Computed values

PBE run on Ni2GaSb(100) slab [Pmn21, #31], 3.7 Å film finished: electronic density of states near the Fermi level (within about 0.2 eV) = 0.783 states/eV per atom
PBE run on thiospinel LiTi2S4, point defect S_Li[0], 28-atom cell, from the pure elements (remark: doubtful: it includes the strain energy of another functional's geometry) finished: formation energy = 3.8 eV
PBE run on ε-FeSi-type NiSi, point defect N_i[0], 32-atom cell, Ni-rich (remark: doubtful: it includes the strain energy of another functional's geometry) finished: formation energy = 2.0 eV
HSE06 run on HfTiCo2Sb2 [R3m, #160], point defect Co_Hf[0], 24-atom cell finished: calculated maximum gap around the Fermi energy = 0.658 eV, calculated electronic gap between occupied and empty levels = 0.658 eV, cell spin magnetic moment = 5 μB, maximum local spin moment = 2.230 μB
PET-OMat-S (machine-learned potential) run on ScCoSi [Pnma] finished: enthalpy of formation = -0.8 eV per atom
PBE run on InAl2As3 [P3m1, #156] finished: average volume per atom = 25 Å³ per atom
PBEsol run on CoNiSi2(010) slab [Pmn21, #31], 15.5 Å film finished: electronic density of states near the Fermi level (within about 0.2 eV) = 0.556 states/eV per atom
LDA run on Fe2CoNiB2(110) slab [Fmm2, #42], 7.0 Å film finished: vacuum work function = 5.0 eV
revPBE run on TlIn(11-20) slab [R-3m, #166], 5.2 Å film finished: vacuum work function = 3.4 eV
SevenNet-l3i5 (machine-learned potential) run on TaVS4 [P-6m2, #187], point defect Sb_Ta, 1 in 4 (remark: doubtful: it includes the strain energy of another functional's geometry) finished: substitutional energy = 4.3 eV
GFN1-xTB (tight binding) run on WMo2Se6 [Cm, #8] finished: calculated maximum gap around the Fermi energy = 1.211 eV, calculated electronic gap between occupied and empty levels = 1.211 eV
HSE06 run on B2NP(11-20) slab [P3m1, #156], 8.6 Å film finished: calculated E_g = 1.6 eV
vdW-DF-C09 run on InAlSbAs [P3m1], (11-20) surface, 10.9 Å film (remark: doubtful: it includes the strain energy of another functional's geometry) finished: surface energy per unit area = 0.6 J/m²
RPBE run on LiAgCl2(110) slab [P4/mmm, #123], 8.0 Å film finished: calculated E_g^dir = 3.300 eV
HSE06@PBE run on MgCdZn2O4(010) slab [Cm, #8], 5.0 Å film finished: calculated E_g = 3.1 eV
vdW-DF2 run on InGaZnO4(11-20) slab [R3m, #160], 5.0 Å film (remark: doubtful: it includes the strain energy of another functional's geometry) finished: surface energy per unit area = 1.2 J/m²